DFT results

Calculations on Ir2NiSc3 in P4/mmm with GGA-PBEsol yield an average volume per atom of 16.0 Å³ per atom.
With GGA-PBEsol, we obtain for AlGeNdSi in P3m1 a magnetization M of 0.87 μB per atom.
With r2SCAN+rVV10, we obtain for a Cd_{Ag} center in Ag2MgSe4Sn in I-42m (site fraction 1/10) an energy of substitution of -0.34 eV.
With GGA-PBEsol, we obtain for Au4C6SSe5 in P1 (remark: doubtful: the cell and its end members may not have kept one structure) an excess enthalpy over a mechanical mixture of P-1 Au2C3S3 and P-1 Au2C3Se3 of 1.103 meV/atom.
With DFT-LDA, we obtain for Al3FeTi2 in P63/mmc a N(E) within ~0.4 eV of E_F of 1.061 states/eV per atom and a largest atomic spin magnetic moment of 0.000 μ_B.
With HSE, we obtain for a Be_{C} center in C2N4Si in Pn-3m (site fraction 1/16) an energy of substitution of 3.17 eV.
With HSE, we obtain for a Fe_{Al} center (next to 4 P) in Al2In3NP4 in Cm (site fraction 1/6) a calculated largest gap near E_F of 0.268 eV, a calculated energy gap between occupied and unoccupied states of 0.268 eV, a net spin magnetisation per cell of 5 μ_B and a largest atomic spin magnetic moment of 3.751 μ_B.
Calculations on the (110) surface of Y5Te in P4/mmm (10.7 Å film) with GGA-PBEsol yield an E_surf of 0.90 J/m^2.
With GGA-PBEsol, we obtain for Ni6SeSnTe in I4mm (remark: without LO-TO splitting) a highest-frequency Γ mode without LO–TO splitting of 285 cm^-1.
Calculations on Br substituting for Te (site 1 of 4) in Sn5Te7 in P-3m1 (1 in 21) with rVV10 yield a N(E) within ~0.4 eV of E_F of 0.585 states/eV per atom.
With TM, we obtain for a neutral V_{In} center (site 7 of 7) in In7P2Sb5 in Cm (42-atom supercell, elemental reference states) (remark: doubtful: it includes the strain energy of another functional's geometry) a formation energy E_f of 2.43 eV.
Calculations on AsLa2Te in P4/mmm with HSE03 yield a calculated E_gap of 0.00 eV.
With HSE, we obtain for a (11-20)-oriented Mg2STe surface in R3m (10.6 Å thick) an average nearest-neighbor distance of 2.494 Å, a slab thickness d between the centres of the outermost atoms of 9.433 Å and a minimum atomic pair distance r_min of 2.357 Å.
With r²SCAN, we obtain for AlBi2O6Sc in P21/c (remark: without LO-TO splitting) a highest-frequency Γ mode without LO–TO splitting of 671 cm^-1.
Calculations on a (100)-oriented AuPd5 surface in Cmmm (7.8 Å thick) with GGA-PBEsol yield an electron work function of 5.29 eV.
Calculations on BiP2SbSn2Zn2 in P1 with HSE yield an average volume per atom of 27.3 Å³ per atom.